| Compound | Space group | Case | Theory | Result |
|---|---|---|---|---|
| (11-20)-oriented La<sub>3</sub>LuO<sub>6</sub> surface | P3m1 | 7.7-Å-thick slab | DFT (PBE) | mean distance to the nearest neighbour 2.243 Å; distance between the film's outermost nuclei 6.334 Å; shortest distance between two atoms 2.086 Å |
| Cu3Sn | P63/mmc | (0001) surface, 6.4 Å film | DFT (PBEsol) | mean distance to the nearest neighbour 2.614 Å; distance between the film's outermost nuclei 4.750 Å; shortest distance between two atoms 2.575 Å |
| Hf2Pd | I4/mmm | (110) surface, 11.5 Å film | DFT (PBEsol) | mean distance to the nearest neighbour 2.773 Å; distance between the film's outermost nuclei 9.105 Å; shortest distance between two atoms 2.704 Å |
| MoSSe | Cm | 2D sheet, 3-layer stack | r²SCAN+D3(BJ) | mean distance to the nearest neighbour 2.440 Å; height between the outermost atoms 16.12 Å; mean spacing of the layers 6.383 Å |
| Bi2Te3 | R-3m | sheet, 2 layers | PBE+D3(BJ) | mean distance to the nearest neighbour 3.093 Å; height between the outermost atoms 17.72 Å; mean spacing of the layers 10.17 Å |
| (001)-oriented ordered FeGe<sub>0.5</sub>Si<sub>0.5</sub> surface | P2<sub>1</sub> | 13.8-Å-thick slab | DFT (PBE) | mean distance to the nearest neighbour 2.332 Å; distance between the film's outermost nuclei 13.31 Å; shortest distance between two atoms 2.267 Å |
| CoNiSi4 | R-3m | (11-20) surface, 3.8 Å film | DFT (PBEsol) | mean distance to the nearest neighbour 2.280 Å; distance between the film's outermost nuclei 2.067 Å; shortest distance between two atoms 2.266 Å |
| (11-20)-oriented ordered In<sub>0.8</sub>Ga<sub>0.2</sub>P surface | R3m | 6.1-Å-thick slab | DFT (r2SCAN) | mean distance to the nearest neighbour 2.474 Å; distance between the film's outermost nuclei 4.641 Å; shortest distance between two atoms 2.312 Å |
| (10-10)-oriented hcp Ir surface | P6<sub>3</sub>/mmc | 11.8-Å-thick slab | DFT (r2SCAN) | mean distance to the nearest neighbour 2.672 Å; distance between the film's outermost nuclei 9.956 Å; shortest distance between two atoms 2.641 Å |
| (100)-oriented CoPt<sub>2</sub>Ni<sub>3</sub> surface | C2/m | 6.4-Å-thick slab | DFT (PBE) | mean distance to the nearest neighbour 2.532 Å; distance between the film's outermost nuclei 4.157 Å; shortest distance between two atoms 2.513 Å |
| BiBr3 | C2/m | sheet, 1 layer | PBE+D3(BJ) | mean distance to the nearest neighbour 2.889 Å; height between the outermost atoms 3.357 Å; lattice constant a 7.149 Å |
| (110)-oriented Fe<sub>2</sub>CoNi surface | P4/mmm | 6.2-Å-thick slab | DFT (PBE) | mean distance to the nearest neighbour 2.410 Å; distance between the film's outermost nuclei 4.190 Å; shortest distance between two atoms 2.352 Å |
| (11-20)-oriented ScP surface | P6<sub>3</sub>/mmc | 5.5-Å-thick slab | DFT (PBEsol) | mean distance to the nearest neighbour 2.524 Å; distance between the film's outermost nuclei 3.805 Å; shortest distance between two atoms 2.501 Å |
| (100)-oriented Zr<sub>2</sub>N surface | P4<sub>2</sub>/mnm | 13.4-Å-thick slab | DFT (PBEsol) | mean distance to the nearest neighbour 2.228 Å; distance between the film's outermost nuclei 12.40 Å; shortest distance between two atoms 2.127 Å |
| (110)-oriented PdSn<sub>4</sub> surface | Ccce | 11.2-Å-thick slab | DFT (r2SCAN) | mean distance to the nearest neighbour 2.722 Å; distance between the film's outermost nuclei 10.23 Å; shortest distance between two atoms 2.690 Å |
| (110)-oriented chalcopyrite MgSnP<sub>2</sub> surface | - | 4.2-Å-thick slab | DFT (PBE) | mean distance to the nearest neighbour 2.446 Å; distance between the film's outermost nuclei 2.847 Å; shortest distance between two atoms 2.417 Å |
| (10-10)-oriented NiAs-type CrSb surface | P6<sub>3</sub>/mmc | 3.5-Å-thick slab | DFT (PBE) | mean distance to the nearest neighbour 2.678 Å; distance between the film's outermost nuclei 1.992 Å; shortest distance between two atoms 2.678 Å |
| CaN<sub>2</sub> | - | thin (100)-oriented layer, ~9 Å thick, outermost Ca replaced by Ba | DFT (PBE) | mean distance to the nearest neighbour 1.612 Å; height between the outermost atoms 7.586 Å; distance from a replaced site to the nearest atom of the rest of the film 2.391 Å |
| MoO2 | - | (100) film, about 9 Å thick, with S for the outermost O | DFT (PBEsol) | mean distance to the nearest neighbour 2.000 Å; height between the outermost atoms 9.988 Å; distance from a replaced site to the nearest atom of the rest of the film 2.314 Å |
| In3AsP2 | P4mm | (110) surface, 11.3 Å film | DFT (PBE) | mean distance to the nearest neighbour 2.597 Å; distance between the film's outermost nuclei 9.111 Å; shortest distance between two atoms 2.329 Å |
| TiGeSi | Fdd2 | (010) surface, 8.6 Å film | DFT-LDA | mean distance to the nearest neighbour 2.535 Å; distance between the film's outermost nuclei 6.654 Å; shortest distance between two atoms 2.518 Å |
| (11-20)-oriented MoRuN<sub>2</sub> surface | P6<sub>3</sub>/mmc | 4.3-Å-thick slab | DFT (PBEsol) | mean distance to the nearest neighbour 2.025 Å; distance between the film's outermost nuclei 2.734 Å; shortest distance between two atoms 2.011 Å |
| (010)-oriented PbTe surface | P6<sub>3</sub>/mmc | 15.5-Å-thick slab | DFT (r2SCAN) | mean distance to the nearest neighbour 3.151 Å; distance between the film's outermost nuclei 14.33 Å; shortest distance between two atoms 3.107 Å |
| (001)-oriented Ta<sub>2</sub>NbSi<sub>6</sub> surface | C222 | 19.8-Å-thick slab | DFT (PBE) | mean distance to the nearest neighbour 2.590 Å; distance between the film's outermost nuclei 17.79 Å; shortest distance between two atoms 2.544 Å |
| (110)-oriented PtNiSi<sub>2</sub> surface | P4mm | 6.9-Å-thick slab | DFT (PBEsol) | mean distance to the nearest neighbour 2.350 Å; distance between the film's outermost nuclei 4.726 Å; shortest distance between two atoms 2.300 Å |
| Nb5Te4 | I4/m | (001) surface, 3.6 Å film | DFT (PBEsol) | mean distance to the nearest neighbour 2.699 Å; distance between the film's outermost nuclei 2.979 Å; shortest distance between two atoms 2.658 Å |
| Ga3Al3As2PSb3 | P31m | (10-10) surface, 12.5 Å film | DFT (PBE) | mean distance to the nearest neighbour 2.493 Å; distance between the film's outermost nuclei 11.39 Å; shortest distance between two atoms 2.394 Å |
| ordered Hf<sub>0.5</sub>Zr<sub>0.5</sub>Se<sub>2</sub> | C2/m | 2D sheet, 2-layer stack | r²SCAN+D3(BJ) | mean distance to the nearest neighbour 2.669 Å; height between the outermost atoms 9.336 Å; mean spacing of the layers 6.207 Å |
| (10-11)-oriented ilmenite-type CdTiO<sub>3</sub> surface | - | 8.7-Å-thick slab | DFT (r2SCAN) | mean distance to the nearest neighbour 1.917 Å; distance between the film's outermost nuclei 8.108 Å; shortest distance between two atoms 1.766 Å |
| (010)-oriented TaW surface | Cmmm | 13.9-Å-thick slab | DFT (PBE) | mean distance to the nearest neighbour 2.760 Å; distance between the film's outermost nuclei 11.58 Å; shortest distance between two atoms 2.702 Å |
| (11-20)-oriented GaAlPSb surface | R3m | 8.2-Å-thick slab | DFT (PBEsol) | mean distance to the nearest neighbour 2.428 Å; distance between the film's outermost nuclei 7.289 Å; shortest distance between two atoms 2.341 Å |
| CdO | - | thin (001)-oriented layer, ~12 Å thick, outermost Cd replaced by Sr | DFT (PBEsol) | mean distance to the nearest neighbour 2.347 Å; height between the outermost atoms 9.595 Å; distance from a replaced site to the nearest atom of the rest of the film 2.354 Å |